crystal  space group  case  functional  remark  result
gaseous ClOF  -  name: fluorooxochlorine  G0W0@ωB97X-D3(BJ)//ωB97X-D3(BJ)  not checked against measurements  binding energy of occupied level 7 (counted from the highest, with levels of like energy grouped) 25.4 eV; binding energy of occupied level 8 (counted from the highest, with levels of like energy grouped) 34.5 eV; binding energy of occupied level 9 (counted from the highest, with levels of like energy grouped) 38.3 eV
near-interface Ge dangling bond backed by three Ge, GeO2 on Ge(001)  -  1.5 Å into the Ge from interface 2, total charge 0, reaction: Ge-H + H′2 → Ge-H′ + HH′  HISS + transition-state theory with a kT/h prefactor  one path at one site in one model; more than one step, with one saddle converged; not checked against measurements  log10 of the zero-point-corrected forward rate per second (at 125 °C) -14.6; log10 of the zero-point-corrected forward rate per second (at 400 °C) -3.1; log10 of the zero-point-corrected reverse rate per second (at 125 °C) -14.7; log10 of the zero-point-corrected reverse rate per second (at 400 °C) -3.2
alpha-Al2O3  R-3c  Hf on Al's site next to Zn on Al's site, in its lowest form at each charge  r2SCAN  its two charges lie on unlike sites or axes; not checked against measurements  transition level above valence band (0/-1) 6.54 eV; pressure coefficient of the transition level's height above the valence band (0/-1) 11 meV/GPa; pressure coefficient of the transition level's depth below the conduction band (0/-1) 39 meV/GPa
fluorine-doped In2O3 (Ia-3) containing 4.8×10²⁰ cm⁻³ of substitutional F_O (1.04% of that sublattice)  -  periodic array of neutral dopants, at the undoped r2SCAN lattice, no spin-orbit coupling  TASK on r2SCAN geometries  not checked against measurements  Fermi level above the conduction band edge (undoped host with as many electrons in rigid bands) 0.758 eV; density of states at the Fermi level (undoped host with as many electrons in rigid bands) 1.1e+21 per eV per cm³